Computed values

PBEsol run on interstitial O at the asymmetric 22° grain boundary (10 -9 -1 7)/(5 -11 6 7) in hcp Ru, site ranked 100 of 136 from the most stable by a learned potential, 0.84 solute atoms per nm² (remark: not checked against measurements) finished: segregation energy from its most stable site in bulk Ru (negative if bound) = -0.56 eV